DFT results

C1 Si1 (F-43m), oxygen interstitial at the Si-core 90-degree Shockley partial, Burgers vector 1/6⟨112⟩, line along ⟨110⟩, glide plane (111), core structure: glide set, with the double-period reconstruction, one defect per 12.3 Å of line by HSE06 on r2SCAN geometries (remark: the same calculation in r2SCAN missed its lab check in Si) → binding energy to the dislocation (positive = attractive) at a Fermi level 0.64 eV above the VBM 4.21 eV, binding energy to the dislocation (positive = attractive) at a Fermi level 2.23 eV above the VBM 3.46 eV
Si (Fd-3m), Sb at an Si lattice site, negative Frank partial (vacancy type),, Burgers vector 1/3⟨111⟩, line along ⟨110⟩, fault plane (111), core structure: 5/7 ring, with every atom fourfold, one defect per 15.4 Å of line by HSE06 on r2SCAN geometries (remark: the same calculation in r2SCAN missed its lab check) → dislocation binding energy of the defect with charge +1, positive if attractive 0.46 eV
GaAs (F-43m), Ge on Ga's site at the Ga core of the 30° Shockley partial, Burgers vector 1/6⟨112⟩, line along ⟨110⟩, glide plane (111), core structure: glide set, with its core atoms paired along the line, one defect per 16.0 Å of line by HSE06 on r2SCAN geometries (remark: the same calculation in r2SCAN missed its lab check in Si; includes the potential of a charged line, which depends on the cell) → dislocation binding energy of the defect with charge +1, positive if attractive 0.78 eV